Relaxed structures from a DFT study of the aqueous cleavage of the Si-O bond of SiH2(GeH3)-OH (a cluster model of SiGe) by HF with H3O⁺; 3 further explicit waters, its parts already together

They can include metastable forms and fragments. Learned potentials proposed many of the starting structures.

The reactants' complex (1 F, 1 Ge, 16 H, 5 O and 1 Si atoms, charge +1, singlet), relaxed in B3LYP-D4 in a continuum of water:
24
pbc="F F F"
Ge 0.989 -3 -0.873
Si -1.319 -2.376 -0.782
O -1.481 -0.71 -0.648
F -0.056 0.818 -2.271
O 1.657 0.273 1.371
O -1.034 3.097 0.853
O -0.922 0.574 1.513
O 1.109 2.121 -0.647
H 1.137 -4.524 -1.055
H 1.697 -2.295 -2.048
H 1.714 -2.604 0.431
H -2.036 -2.844 -1.996
H -1.987 -2.92 0.423
H -1.011 -0.152 -1.32
H 0.472 1.398 -1.567
H 1.901 -0.632 1.108
H 2.216 0.486 2.137
H -1.047 1.561 1.31
H -1.832 3.393 0.384
H -0.9 3.739 1.571
H -1.217 0.059 0.679
H 0.082 0.428 1.568
H 0.41 2.622 -0.166
H 1.457 1.488 0.024

The products' complex (1 F, 1 Ge, 16 H, 5 O and 1 Si atoms, charge +1, singlet), relaxed in B3LYP-D4 in a continuum of water:
24
pbc="F F F"
Ge 1.779 -0.175 1.194
Si 1.156 -2.367 0.471
O -1.251 -1.201 0.05
F 2.565 -3.229 0.624
O -1.503 2.474 -0.317
O 1.644 0.428 -2.56
O -0.829 0.511 -1.81
O -2.109 0.75 1.777
H 2.287 -0.243 2.649
H 0.64 0.851 1.117
H 2.947 0.329 0.317
H 0.221 -3.092 1.356
H 0.83 -2.512 -0.962
H -1.615 -0.606 0.751
H -1.723 1.968 0.501
H -1.039 1.366 -1.276
H -1.927 -1.877 -0.112
H -0.775 3.065 -0.068
H 1.828 1.037 -3.294
H 2.277 0.671 -1.865
H 0.156 0.509 -2.078
H -0.987 -0.249 -1.14
H -3.022 0.752 2.109
H -1.551 0.84 2.567

An intermediate (1 F, 1 Ge, 16 H, 5 O and 1 Si atoms, charge +1, singlet), relaxed in B3LYP-D4 in a continuum of water:
24
pbc="F F F"
Ge 1.688 1.086 0.196
Si 2.788 -0.926 -0.48
O 0.66 -1.875 -0.396
F 4.378 -0.381 -0.596
O -1.162 -0.491 -2.02
O -2.28 0.092 0.259
O -1.886 2.574 0.731
O -0.844 -1.313 1.915
H 0.62 1.522 -0.83
H 2.694 2.251 0.344
H 0.977 0.912 1.555
H 2.596 -1.38 -1.872
H 2.973 -1.976 0.543
H 0.197 -1.778 0.465
H -2.132 1.095 0.443
H -1.716 -0.893 -2.709
H 0.046 -1.471 -1.047
H -1.886 -0.117 -0.653
H -0.737 0.279 -2.434
H -1.753 -0.439 0.944
H -1.028 2.826 0.349
H -2.536 3.152 0.297
H -0.346 -0.769 2.548
H -1.312 -1.978 2.447
